First-principles data

Crystal & Case & Theory & Computed band gap Eg [eV] & experimental value \\
\hline
D022 NbAl3 & -0.8% biaxial strain in the (110) plane & r2SCAN+D3(BJ) & 0.00 & unstrained NbAl3 (phase not stated): band gap 0 eV (metallic, no gap) \\